First-principles data

Task: estimate the r²SCAN+rVV10 result for monoclinic Sr4PBr5 (C2/m, #12) (for T = 300 K).
Answer: phonon thermal conductivity in the a direction inside one 100 nm grain 0.85 W/mK, b-axis lattice thermal conductivity of a single 100 nm grain 1.5 W/mK and c-axis lattice thermal conductivity of a single 100 nm grain 0.64 W/mK

Q: What does r²SCAN+rVV10 give for Ba2SiS4 (P21/m) (at 600 K)?
A: The phonon thermal conductivity in the a direction inside one 100 nm grain is 0.55 W/mK, the b-axis lattice thermal conductivity of a single 100 nm grain is 0.68 W/mK and the c-axis lattice thermal conductivity of a single 100 nm grain is 0.66 W/mK.

Task: estimate the r²SCAN+rVV10 result for monoclinic ordered Cd0.5Zn0.5Te0.5Se0.5 (Cc, #9) (for T = 300 K).
Answer: phonon thermal conductivity in the a direction inside one 100 nm grain 2.4 W/mK, b-axis lattice thermal conductivity of a single 100 nm grain 2.4 W/mK and c-axis lattice thermal conductivity of a single 100 nm grain 2.4 W/mK

Q: What does DFT-r2SCAN give for monoclinic CaGe2NbO7 (C2, #5) (for T = 300 K)?
A: The phonon thermal conductivity in the a direction inside one 100 nm grain is 1.9 W/mK, the b-axis lattice thermal conductivity of a single 100 nm grain is 1.4 W/mK and the c-axis lattice thermal conductivity of a single 100 nm grain is 1.9 W/mK.

Q: What does DFT-r2SCAN give for SrPd(SeO3)2 (C2/c) (at 300 K)?
A: The phonon thermal conductivity in the a direction inside one 100 nm grain is 1.4 W/mK, the b-axis lattice thermal conductivity of a single 100 nm grain is 2.8 W/mK and the c-axis lattice thermal conductivity of a single 100 nm grain is 1.9 W/mK.

Q: What does DFT-r2SCAN give for Sr2Zn2O2TeSe (P3m1) (at 300 K)?
A: The phonon thermal conductivity in the a direction inside one 100 nm grain is 3.7 W/mK, the b-axis lattice thermal conductivity of a single 100 nm grain is 3.7 W/mK and the c-axis lattice thermal conductivity of a single 100 nm grain is 1.4 W/mK.

Q: What does r²SCAN+rVV10 give for BaGa2As2 (P21/c) (at 300 K)?
A: The phonon thermal conductivity in the a direction inside one 100 nm grain is 1.5 W/mK, the b-axis lattice thermal conductivity of a single 100 nm grain is 1.6 W/mK and the c-axis lattice thermal conductivity of a single 100 nm grain is 1.9 W/mK.

Task: estimate the DFT-r2SCAN result for tetragonal LiGaSe2O6 (I-42d, #122) (for T = 300 K).
Answer: phonon thermal conductivity in the a direction inside one 100 nm grain 2.1 W/mK, b-axis lattice thermal conductivity of a single 100 nm grain 2.1 W/mK and c-axis lattice thermal conductivity of a single 100 nm grain 3.0 W/mK

Q: What does DFT-r2SCAN give for Gd5Ru2O12 (C2/m) (at 600 K)?
A: The phonon thermal conductivity in the a direction inside one 100 nm grain is 3.2 W/mK, the b-axis lattice thermal conductivity of a single 100 nm grain is 4.5 W/mK and the c-axis lattice thermal conductivity of a single 100 nm grain is 2.7 W/mK.

Task: estimate the r²SCAN+rVV10 result for monoclinic Ge3SeS2 (P21/m, #11) (for T = 300 K).
Answer: phonon thermal conductivity in the a direction inside one 100 nm grain 0.74 W/mK, b-axis lattice thermal conductivity of a single 100 nm grain 4.0 W/mK and c-axis lattice thermal conductivity of a single 100 nm grain 0.58 W/mK

Q: What does DFT-r2SCAN give for SrCaTi2O6 (Pmc21) (at 300 K)?
A: The phonon thermal conductivity in the a direction inside one 100 nm grain is 3.5 W/mK, the b-axis lattice thermal conductivity of a single 100 nm grain is 2.9 W/mK and the c-axis lattice thermal conductivity of a single 100 nm grain is 3.1 W/mK.

Q: What does DFT-r2SCAN give for Pt4SeS3 (P-4m2) (at 600 K)?
A: The phonon thermal conductivity in the a direction inside one 100 nm grain is 12 W/mK, the b-axis lattice thermal conductivity of a single 100 nm grain is 12 W/mK and the c-axis lattice thermal conductivity of a single 100 nm grain is 8.4 W/mK.

Q: What does DFT-r2SCAN give for monoclinic Zr2La2O7 (C2/m, #12) (for T = 600 K)?
A: The phonon thermal conductivity in the a direction inside one 100 nm grain is 2.5 W/mK, the b-axis lattice thermal conductivity of a single 100 nm grain is 1.9 W/mK and the c-axis lattice thermal conductivity of a single 100 nm grain is 2.1 W/mK.

Task: estimate the DFT-r2SCAN result for HoAsSe (Pnma) (at 600 K) (remark: metallic, and in good metals electrons carry most of the heat; the lattice part leaves out scattering by electrons, so may be too high).
Answer: phonon thermal conductivity in the a direction inside one 100 nm grain 1.1 W/mK, b-axis lattice thermal conductivity of a single 100 nm grain 3.2 W/mK and c-axis lattice thermal conductivity of a single 100 nm grain 2.8 W/mK

Task: estimate the r²SCAN+rVV10 result for rhombohedral HgK4As2 (R-3m, #166) (for T = 300 K).
Answer: phonon thermal conductivity in the a direction inside one 100 nm grain 0.88 W/mK, b-axis lattice thermal conductivity of a single 100 nm grain 0.88 W/mK and c-axis lattice thermal conductivity of a single 100 nm grain 0.84 W/mK

Task: estimate the DFT-r2SCAN result for tetragonal SnMgCa (P4/nmm, #129) (for T = 600 K).
Answer: phonon thermal conductivity in the a direction inside one 100 nm grain 1.8 W/mK, b-axis lattice thermal conductivity of a single 100 nm grain 1.8 W/mK and c-axis lattice thermal conductivity of a single 100 nm grain 1.3 W/mK